First-principles data

According to PBE+D3(BJ), TiReS3Se (P3m1) has a density of states N(E) averaged over approximately EF ± 0.2 eV of 0.641 states/eV per atom.
At the GGA-PBEsol level, rhombohedral Fe2Co3Pd3 (#166) shows a density of states N(E) averaged over approximately EF ± 0.2 eV of 1.006 states/eV per atom, a spin polarization near EF of -71.47 % and a maximum atom-resolved spin moment of 2.870 μB.